Calculated properties

According to M11-L, Ru₂IrO₆ (space group P3̄m1, No. 164) has a density of states within about 0.2 eV of the Fermi energy of 0.318 states/eV per atom. At the SevenNet-0 (machine-learned potential) level, Ag₂CdGeSe₂Te₂ (space group Fmm2, No. 42) shows a B_0 of 40 GPa. At the SevenNet-0 (machine-learned potential) level, Cs2Ba2AsSb (space group P4mm) (remark: doubtful: it relaxed to a cell whose proportions differ from the given one's by over 8%; without LO-TO splitting) shows a highest-frequency Γ mode without LO–TO splitting of 102 1/cm. At the DFT-LDA level, MnRh₂Cd₄ (space group P4/mmm, No. 123) (lattice fixed to that of MnRh₂Ga₄) shows a theoretical bandgap of 0.00 eV.